Computed values

At the r²SCAN level, orthorhombic SrPtO3 in No. 62 shows an electron effective mass along the b axis of 1.9 m₀, an electron mass parallel to the c-axis of 2.0 m₀ and an electron effective mass along a of 2.1 m₀. According to r²SCAN, Li2AgPaS4 in P2/m has an electron effective mass along the b axis of 5.1 m₀ and an electron effective mass along [101] of 6.2 m₀. At the r²SCAN+rVV10 level, monoclinic C12H12Cl2GaN in No. 4 shows an electron effective mass along the b axis of 1.6 m₀, an electron effective mass m* along a direction tilted 6° from the reciprocal axis a* of 10 m₀ and an electron effective mass at 6° from the c axis of 33 m₀. At the r²SCAN level, orthorhombic RbTiF5 in No. 74 shows an electron effective mass along a of 2.0 m₀. According to r²SCAN+U, rhombohedral MgMnO3 in No. 148 has an electron eff. mass (ab plane) of 4.4 m₀ and an electron mass parallel to the c-axis of 4.3 m₀. At the r²SCAN+rVV10 level, orthorhombic SrYAuTe2S in No. 63 shows an electron effective mass along a of 0.38 m₀, an electron mass parallel to the c-axis of 0.84 m₀ and an electron effective mass along the b axis of 1.1 m₀. At the r²SCAN+U level, trigonal K3CrW2O9 in No. 164 shows an electron eff. mass (ab plane) of 0.92 m₀ and an electron mass parallel to the c-axis of 13 m₀. According to r²SCAN+U, trigonal BaCrSbO6 in No. 149 has an electron eff. mass (ab plane) of 20 m₀ and an electron mass parallel to the c-axis of 13 m₀. At the r²SCAN level, trigonal BaMnPuO6 in No. 163 shows an electron eff. mass (ab plane) of 15 m₀ and an electron mass parallel to the c-axis of 42 m₀. At the r²SCAN+rVV10 level, AuAlTe2 in P42/m shows an electron eff. mass (ab plane) of 0.76 m₀ and an electron mass parallel to the c-axis of 1.3 m₀. At the r²SCAN+rVV10 level, monoclinic Na3NbBr7 in No. 8 shows an electron effective mass along a of 4.2 m₀ and an electron effective mass along the b axis of 8.7 m₀. At the r²SCAN+rVV10 level, monoclinic VO3 in No. 12 shows an electron effective mass along the b axis of 2.3 m₀ and an electron effective mass along a of 4.7 m₀. According to r²SCAN+rVV10, tetragonal NaZn2AlSe4 in No. 121 has an electron eff. mass (ab plane) of 0.18 m₀ and an electron mass parallel to the c-axis of 0.19 m₀. According to r²SCAN+rVV10, orthorhombic KTl4Cl5 in No. 71 has an electron effective mass along a of 0.40 m₀, an electron effective mass along the b axis of 0.42 m₀ and an electron mass parallel to the c-axis of 1.8 m₀. At the r²SCAN+rVV10 level, triclinic C11H12ClO4P in No. 2 shows an electron effective mass along the b axis of 1.3 m₀ and a me* (2° from [100]) of 27 m₀. At the r²SCAN level, rhombohedral Li8NpO6 in No. 148 shows an electron eff. mass (ab plane) of 27 m₀. At the r²SCAN+rVV10 level, GeAs2 in Pbam shows an electron mass parallel to the c-axis of 0.12 m₀, an electron effective mass along a of 0.31 m₀ and an electron effective mass along the b axis of 0.34 m₀. According to r²SCAN+rVV10, Sr3In2As4 in C2/c has an electron effective mass along the b axis of 0.14 m₀, a me* (10° from c*) of 0.17 m₀ and a me* (10° from [100]) of 0.50 m₀. At the r²SCAN+rVV10 level, monoclinic Tl3SmHo2S6 in No. 12 shows an electron effective mass perpendicular to the ab plane of 0.84 m₀, an electron effective mass along the b axis of 1.2 m₀ and an electron effective mass along a of 1.2 m₀. At the r²SCAN level, TeO3 in P6322 shows an electron eff. mass (ab plane) of 0.25 m₀ and an electron mass parallel to the c-axis of 0.23 m₀. According to r²SCAN, monoclinic AgCrTiS4 in No. 3 has an electron effective mass along the b axis of 2.6 m₀, an electron effective mass m* along a direction tilted 8° from the reciprocal axis a* of 2.7 m₀ and an electron effective mass at 8° from the c axis of 12 m₀. According to r²SCAN, Rb2NbF7 in C2/c has an electron mass parallel to the c-axis of 14 m₀. According to r²SCAN+rVV10, monoclinic TlPb2YBr8 in No. 10 has an electron effective mass along the b axis of 0.38 m₀, a me* (3° from c*) of 1.4 m₀ and a me* (3° from [100]) of 5.6 m₀. According to r²SCAN+U, monoclinic MnNb3O6 in No. 12 has a me* (16° from [100]) of 1.2 m₀, an electron effective mass along the b axis of 3.7 m₀ and a me* (16° from c*) of 6.6 m₀.